{"formula": "cyclo[CH2CH2CH2CHCH]/CsCl-type RuSi(110) (Ru/Si termination)", "xc": "detailed balance with unit sticking on rev-vdW-DF2", "remark": "this method missed its lab check on binding energies", "log10 of the desorption rate constant in s⁻¹ at 200 °C": 7.0, "log10 of the desorption rate constant in s⁻¹ at 300 °C": 8.8, "log10 of the desorption rate constant in s⁻¹ at 400 °C": 10.1}
{"formula": "bulk crystalline ZnF2", "sg": "P42/mnm", "case": "etch reaction ZnF2(s) + 2 Hhfac(g) → Zn(hfac)2(g) + 2 HF(g)", "xc": "ωB97M-V//r2SCAN+rVV10", "remark": "only r2SCAN+rVV10 has a lab check's verdict; a structure isn't fully relaxed", "overall reaction energy per removed atom [eV]": 1.40}
{"formula": "bcc Mo(110)/O/bcc Mo(110) junction with 28.5 O atoms per nm²", "case": "stacking from bottom to top, close-packed rows parallel", "xc": "LDA + Landauer transport", "remark": "the same calculation in r2SCAN missed its lab check on sharp joins of pure metals; an idealized interface; its magnetic state is unsure; a lower structure may exist", "RA product [fΩ m²]": 5.70, "mean reflection coefficient for electrons [%]": 87.3, "G/A (Landauer) [×10¹⁵ S/m²]": 0.1531}
{"formula": "c-[C(CH2CH3)CH(O)CHCHCHCH]* + O* → c-[C(CH2CH2)CH(O)CHCHCHCH]* + OH* on Ru(10-15)", "xc": "rev-vdW-DF2", "remark": "not checked against measurements", "ΔE_rxn (species adsorbed separately) [eV]": 0.04}
{"formula": "Ba1 Pt1 Si3", "sg": "I4mm", "case": "r2SCAN-optimized geometry", "xc": "HSE06 + Boltzmann transport with a constant mean free path", "remark": "the same calculation in r2SCAN missed its lab check", "apparent Hall density at T = 295 K based on the magnitude of the average RH [×10²² cm⁻³]": 3.68, "Hall mobility per nm of mean free path at 295 K [cm² V⁻¹ s⁻¹]": 1.01}
{"formula": "ligand redistribution WF6(g) + BH3(g) → WHF5(g) + BH2F(g)", "xc": "transition-state theory with Eckart tunneling on ωB97M-V//ωB97X-D3(BJ) (ωB97X-V for some structures)", "remark": "not checked against measurements", "log10 of the bimolecular rate constant in cm³/(molecule·s) at 100 °C (high-pressure limit)": -17.1, "log10 of the bimolecular rate constant in cm³/(molecule·s) at 200 °C (high-pressure limit)": -16.1, "log10 of the bimolecular rate constant in cm³/(molecule·s) at 300 °C (high-pressure limit)": -15.5, "log10 of the bimolecular rate constant in cm³/(molecule·s) at 400 °C (high-pressure limit)": -15.0}
{"formula": "Al2O3 on cation-terminated In0.5Ga0.5As(001)", "case": "In atom (bonded to 4 As at 2.61 to 2.63 Å; 9.3 Å into the In0.5Ga0.5As from the interface) in a stack", "xc": "HSE06 ΔSCF", "remark": "atoms' shifts narrowly missed their lab check; one small model of the interface; the alloy is an ordered stand-in", "EB − ⟨EB⟩ for In 3d (average taken inside the In0.5Ga0.5As) [eV]": -0.01}
{"formula": "two-atom system of uncharged Mo and Ir in free space", "case": "μ < 0 if Ir is δ−, lowest-energy electronic solution found", "xc": "scalar-relativistic r2SCAN", "electric dipole moment μ(r = 0.35 Å) [D]": 0.80, "electric dipole moment μ(r = 0.4 Å) [D]": -5.32, "electric dipole moment μ(r = 0.45 Å) [D]": -2.47, "electric dipole moment μ(r = 0.5 Å) [D]": -1.53, "electric dipole moment μ(r = 0.6 Å) [D]": -3.64, "electric dipole moment μ(r = 0.7 Å) [D]": 1.05}
{"formula": "the reaction HI* → H* + I* on Si-terminated tetragonal MoSi2(112)", "xc": "r2SCAN+rVV10//rev-vdW-DF2", "remark": "the same calculation in rev-vdW-DF2 missed its lab check", "activation energy (Ea) relative to the adsorbed reactant state [eV]": 0.07, "saddle-point energy with respect to the gaseous reactant [eV]": -0.27}
{"formula": "beta-Ga2O3", "case": "gallium-site chromium (CrGa), charge +2, spin 1/2, on the Ga site with 4 O at a mean 1.84 Å, about Cs symmetry, nucleus: Ga with 6 O at 1.91 to 2.13 Å, 3.44 Å from the atom with the most spin, mean of 2 alike", "xc": "r2SCAN on HSE06 geometries", "remark": "the isotropic part lacks core polarization; in a test radical the isotropic part was over 25% off the all-electron value", "⁶⁹Ga isotropic hyperfine coupling [MHz]": 42.6, "Ga-69 dipolar hyperfine constant A_dip (A∥ = A_iso + 2A_dip) [MHz]": 2.25}
{"formula": "the gas-phase dissociative electron attachment e⁻ + GeMeF3 → GeMeF2⁻ + F", "xc": "r2SCAN-D4//ωB97X-D3(BJ)", "remark": "not checked against measurements", "thermochemical threshold Eth(0 K) [eV]": 3.07}
{"formula": "scandium-doped Hf0.5Zr0.5O2, monoclinic P21/c polymorph, 6.25% cation-site substitution, 1.56% of O sites vacant as compensation", "case": "polar-phase (111) in-plane lattice, ε∥ = -2%, this phase in its lowest-energy epitaxial orientation, single quasirandom Hf15Zr15Sc2O63 supercell", "xc": "r2SCAN+rVV10", "remark": "the monoclinic phase is strongly distorted", "volume per cation [Å³]": 34.30, "mean in-plane stress (tensile positive) [GPa]": -2.2}
{"formula": "wet-etch step in which H3PO4 and H3O⁺ in water jointly break the Si-O bond of the SiO2 cluster model SiF3-OSi(OH)3", "case": "3 extra explicit H2O, [preassociated etchant] = 1 M, associative mechanism", "xc": "ωB97M-V/SMD//B3LYP-D4", "remark": "this method missed its lab check; in ωB97M-V/SMD it lies below a neighboring minimum, so is no barrier from that side; a structure keeps a stray imaginary mode; the vibrations don't confirm a saddle", "ΔG(TS3, H transfer) vs. separated reactants at 25 °C [kJ mol⁻¹]": 33.5}
{"formula": "clean Co(0001) single-crystal surface", "case": "ordered monolayer of the amine C12H27N (R-NH2 → RNH2*, R = dodecyl), 3.81 molecules/nm², 1 per cell", "xc": "BEEF-vdW on rev-vdW-DF2 geometries", "remark": "this kind of calculation missed its lab check; such changes were mostly too negative", "work function shift ΔΦ on coating [eV]": -2.52}
{"formula": "clean (110) facet of W", "case": "reaction HfCp2Me2 → C12H15Hf* + H* (by C-H scission; HfCp2Me2 = bis(cyclopentadienyl)dimethylhafnium), supercell area of 1.13 nm²", "xc": "RPBE//r2SCAN+rVV10", "remark": "not checked against measurements; other bonds change too", "ΔE_rxn (separated reactants → adsorbed products, surface annealed) [eV]": -1.42}
{"formula": "single palladium atom on free-standing graphene with a divacancy whose 4 rim atoms alternate N, O, N, ...", "xc": "r2SCAN+rVV10", "remark": "this method missed its lab check; may not be converged", "ETS − E_free atom for penetration through the sheet [eV]": -1.58, "ΔETS for passing through the sheet (ref. bulk Pd) [eV]": 2.86, "transition-state energy of through-layer migration, adatom on the pristine layer as reference [eV]": -0.06}